{"compound": "amorphous In-Ga-Zn-O (In:Ga:Zn = 1:1:2)", "system": "O atom (bonded to 1 Ga and 2 Zn; to 1 In, 1 Ga and 2 Zn without the defect; 3.27 Å from the defect) at an O vacancy (charge +2; the missing O was bonded to 1 In, 1 Ga and 2 Zn; nearest metals Zn at 2.4 Å, In at 2.4 Å, Zn at 2.6 Å, Ga at 2.8 Å and Ga at 3.6 Å)", "method": "HSE06 on r2SCAN geometries", "remark": "such values missed their lab check; a learned potential made the glass; includes a lasting rearrangement of the glass; the sign means little, as η is near 1", "quadrupole coupling C_Q of ¹⁷O [MHz]": 4.68}
{"compound": "amorphous In-Ga-Zn-O (In:Ga:Zn = 4:1:1)", "system": "O atom (bonded to 2 In, 1 Ga and 1 Zn; 2.58 Å from the defect) at interstitial H (charge -1; as H on metal; nearest metals Zn at 1.7 Å, In at 2.1 Å, Ga at 2.2 Å, In at 3.2 Å and In at 3.7 Å)", "method": "HSE06 on r2SCAN geometries", "remark": "such values missed their lab check; a learned potential made the glass; usually not the lowest form at this charge; includes a lasting rearrangement of the glass", "quadrupole coupling C_Q of ¹⁷O [MHz]": -3.46}